Calculated properties

| compound | space group | theory | result |
|---|---|---|---|
| triclinic Cr<sub>3</sub>Ti<sub>3</sub>Nb<sub>2</sub>O<sub>16</sub> | P1 | r2SCAN+U | formation energy from the elements -2.8 eV atom⁻¹ |
| rhombohedral NiIn<sub>2</sub>GeO<sub>6</sub> | R3 | r2SCAN+U | cell volume per atom 11 Å³/atom |
| monoclinic Cd<sub>2</sub>(CN<sub>2</sub>)F<sub>2</sub> | C2/m | r2SCAN | electron effective mass m<sub>n</sub>* (density of states) 0.66 m0; effective density of states in the conduction band at room temperature 1.4e+19 cm^-3; energy distance from the lowest conduction band to the next 2.10 eV; hole effective mass 1.5 m0; DOS effective mass m*<sub>DOS</sub> (holes) 2.8 m0; valence-band effective DOS at room temperature 1.1e+20 cm^-3 |
| orthorhombic Li<sub>3</sub>GaSiO<sub>5</sub> | Pna2<sub>1</sub> | r2SCAN | average Bader charge of Li 0.90 e; average Bader charge of Ga 1.93 e; average Bader charge of Si 3.30 e; average Bader charge of O -1.58 e |